Computed values

Q: What does PBE+D4 give for the (100) Cd3Hg2Te5 surface (I-4m2) (9.2 Å thick film)?
A: The E_vac − E_CBM is 3.87 eV.

Q: What does PBE give for the (110) HfZrC2 surface (P4/mmm) (7.0 Å thick film)?
A: The mean nearest-neighbor separation is 2.283 angstrom, the film thickness measured between the outermost atomic centers is 4.642 angstrom and the minimum interatomic distance is 2.236 angstrom.

Q: What does optB88-vdW give for Be10ZnCdO12 (P1) (remark: doubtful: the cell isn't fully relaxed)?
A: The average volume per atom is 8.1 Å³/atom.

Q: What does r²SCAN give for neutral oxygen at an interstitial site in HfTaNbC3 (I4mm) (periodic cell with 30 atoms)?
A: The DOS within ~0.4 eV of EF is 0.263 states/eV per atom.